DFT results

formula  space group  theory  result
CaNiZn2  Cmcm, #63  r²SCAN  plasma energy ħω_p 4.87 eV; √⟨v_F²⟩ 5.53 ×10⁵ m/s; ρ_0λ product 12.6 ×10⁻¹⁶ Ω m²; smallest principal plasma frequency 3.13 eV; maximum plasma energy ħω_p 5.91 eV; ρλ product along the best axis 9.67 ×10⁻¹⁶ Ω m²
Ag3Cs3Sb2  R-3m, #166  r2SCAN+rVV10  effective mass of holes in the a–b plane 0.95 m_0; hole effective mass along c 0.80 m_0
Ir2MoNb  P4/mmm, #123  r²SCAN  mean Bader atomic volume of niobium 12.0 Å³; mean Bader atomic volume of molybdenum 13.4 Å³; mean Bader atomic volume of iridium 17.9 Å³
BaCeCuS2Se  Cmcm, #63  r2SCAN+rVV10  magnetization M 0.0 Bohr magnetons per atom
Ba2CuGe4Zn3  P-4m2, #115  r²SCAN  abs(C_Q) for Cu 2.30 MHz; highest NQR transition frequency for Cu 1.15 MHz
GeLiO5Ta  P21/c, #14  r²SCAN  slope of E_g versus pressure 15.8 meV/GPa; calculated ∂E_g/∂(ln V) -1.80 eV; calculated slope of the minimum direct gap vs. ln(V/V_0) -1.80 eV; incompressibility K 114 GPa
BeLaN3Pu  P-1, #2  r²SCAN  number of electrons in occupied 5d states per La atom 1.3; centroid of the occupied La 5d PDOS (E_VBM = 0) -2.95 eV; number of electrons in occupied 4f states per La atom 0.2; centroid of the occupied La 4f PDOS (E_VBM = 0) -2.19 eV; number of electrons in occupied 6d states per Pu atom 1.6; centroid of the occupied Pu 6d PDOS (E_VBM = 0) -3.08 eV
F8NaRbY2  Pmmm, #47  r²SCAN  VB1–VB2 splitting 0.14 eV
NbScZn17  R3m, #160  r²SCAN  σ_abs/V for a small spherical nanoparticle in water at λ = 400–700 nm 8.6 μm²/μm³; σ_abs/V for a small spherical nanoparticle in water at λ = 700–1350 nm 4.2 μm²/μm³
La6Mg23  Fm-3m  r²SCAN  distance between nearest magnesium atoms 2.98 Å; minimum La–Mg interatomic distance 3.57 Å
CuZnAl4  I41/amd  r²SCAN  modulus of elasticity in shear 55.6 GPa; Young's modulus 139 GPa; Poisson's ratio σ 0.25; calculated density 4.00 g/cc; incompressibility K 92.6 GPa; universal elastic anisotropy (A_U) 0.52
Ir2LaSbSn  P4/nmm, #129  r²SCAN  avg. Im ε_inter for λ from 800 to 2500 nm 31
La2MgN2Cl2  I4/mmm  r²SCAN  electron effective mass m_n* (density of states) 1.1 m_0; effective density of states for electrons at T = 300 K 2.9e+19 cm^-3; energy distance from the lowest conduction band to the next 0.22 eV; effective mass (holes) 1.0 m_0; valence band DOS mass 2.4 m_0; effective density of states in the valence band at 300 K 9.2e+19 cm^-3
Ir3NiRu  P21/m, #11  r²SCAN  mean Bader atomic volume of nickel 9.7 Å³; mean Bader atomic volume of ruthenium 12.8 Å³; mean Bader atomic volume of iridium 14.9 Å³
Au4Be3  I4/mmm, #139  r²SCAN  mean Bader atomic volume of gold 21.8 Å³; mean Bader atomic volume of beryllium 2.4 Å³
CrS4ScZn  Imma, #74  r²SCAN  bulk-to-shear modulus ratio 2.19; longitudinal elastic wave velocity (v_l) 6.23 km/s; transverse sound velocity 3.32 km/s; Debye velocity 3.71 km/s; Debye characteristic temperature 413 K; minimal lattice thermal conductivity (k_min) 1.0 W/(m·K)